{"compound": "bare (111)-oriented aluminum surface", "system": "Ru atom (in O3Ru; bonded to 3 O, and to Al of the surface) of reacted RuO4 (split into O3Ru (on Al) and O (on Al)), coverage 0.91 per nm²", "method": "r²SCAN on r²SCAN+rVV10 geometries", "remark": "other products may be lower", "initial-state Bader charge of Ru (no core hole) [e]": 0.58, "atoms-in-molecules (AIM) charge on Ru with the core vacancy present and its charge counted [e]": 0.38, "core-hole-induced increase in the adsorbate's Bader electron count (overestimates CT)": 1.05}
{"compound": "zinc monoxide", "system": "vacancy-vacancy pair (V_O–V_Zn), net spin 1 μB at charge +1 and 0 μB at charge 0", "method": "DD-r²SCAN", "remark": "such values missed their lab check", "emission bandwidth at 0 K for electron capture by a center of charge +1 [eV]": 0.46}
{"compound": "YAl3N4", "space_group": "#8", "system": "Br substituting for N, an ordered alloy, on the 2a site with 4 Al neighbours at a mean 2.02 Å", "method": "r2SCAN", "Bader charge on Br for defect charge state q = +2 [e]": -0.93}
{"compound": "alpha-Al2O3", "space_group": "R-3c", "system": "La on Al's site next to interstitial Cu, charge +3, spin 1, about C1 symmetry, nucleus: Al with 6 O at 1.80 to 1.98 Å and 1 Cu at 2.27 Å, 2.27 Å from the atom with the most spin", "method": "HSE06", "aluminum-27 nuclear quadrupole coupling eQV_zz/h [MHz]": -1.04, "ηQ": 0.40, "∫(ρ↑ − ρ↓) dV over the atom's Voronoi cell [electrons]": -0.007, "s-projected spin magnetization within the atom's PAW sphere [electrons]": -0.001, "Np↑ − Np↓ in the atom's PAW sphere [electrons]": -0.002, "d-projected spin magnetization within the atom's PAW sphere [electrons]": -0.001}